Simulation summary

Pt8Rh (I4/mmm, #139)
functional: optB86b-vdW
remark: doubtful: it includes the strain energy of another functional's geometry
E_form: 0.0 eV per atom

PrGeSi (Imma)
functional: r2SCAN meta-GGA
remark: doubtful: it relaxed to a cell whose proportions differ from the given one's by over 8%
E_form: -0.8 eV per atom

Cu3Ni3Co (R3m, #160)
functional: r2SCAN meta-GGA
E_form: 0.0 eV per atom

Ti5HfN5 (C2/m, #12)
functional: r²SCAN+SOC
E_form: -1.8 eV per atom

Ni7Ge (P-6m2, #187)
functional: SCAN+rVV10
E_form: -0.1 eV per atom

Sn2Pd2Y (P4/nmm, #129)
functional: SG4
E_form: -0.8 eV per atom

GaAlFeTa6 (P-6, #174)
functional: r2SCAN meta-GGA
E_form: -0.2 eV per atom

Sn2CaS4 (Ama2, #40)
functional: WC
remark: doubtful: it includes the strain energy of another functional's geometry
E_form: -1.0 eV per atom